| crystal | space group | system | method | result |
|---|---|---|---|---|
| Zr6BiSb | Pm-3 | Sn substituting for Sb, 1 in 8 | GGA-PBEsol | D(E) averaged from about 0.4 eV below to about 0.4 eV above E$_{F}$ 1.314 states/eV per atom |
| GaZnPdSr | R3m | neutral vacancy on the palladium sublattice (VPd), 32-atom cell | r2SCAN+SOC | D(E) averaged from about 0.4 eV below to about 0.4 eV above E$_{F}$ 0.457 states/eV per atom |
| AuTi$_{3}$H$_{3}$ | Pm$\bar{3}$n | bismuth on the titanium site (BiTi), 1 in 12 | r2SCAN+D3(BJ)-ATM | D(E) averaged from about 0.4 eV below to about 0.4 eV above E$_{F}$ 0.540 states/eV per atom |
| Pt2Si | P-62m | Ni substituting for Pt (11-fold site), 8.33% Ni | optB88-vdW | D(E) averaged from about 0.4 eV below to about 0.4 eV above E$_{F}$ 0.221 states/eV per atom |
| GaZr$_{3}$O | Cmcm | neutral gallium antisite on the zirconium site (GaZr) (15-fold site), 30-atom cell | r²SCAN | D(E) averaged from about 0.4 eV below to about 0.4 eV above E$_{F}$ 0.536 states/eV per atom |
| Pd$_{9}$ZrLa$_{2}$ | P4/mmm | - | GGA-PBEsol | D(E) averaged from about 0.4 eV below to about 0.4 eV above E$_{F}$ 0.237 states/eV per atom |
| Cu$_{4}$CaSi$_{3}$ | P4/mmm | neutral vacancy on the copper sublattice (VCu), 32-atom cell | optB88-vdW | D(E) averaged from about 0.4 eV below to about 0.4 eV above E$_{F}$ 0.383 states/eV per atom |
| Co$_{4}$Fe | P$\bar{6}$m2 | palladium on the cobalt site (PdCo) (site 1 of 5), 4.17% Pd | GGA-PBEsol | D(E) averaged from about 0.4 eV below to about 0.4 eV above E$_{F}$ 1.274 states/eV per atom; spin polarisation of the electronic states near the Fermi level -23.11 %; total spin magnetic moment of the cell 49.18 Bohr magnetons; largest atomic spin magnetic moment 2.229 Bohr magnetons |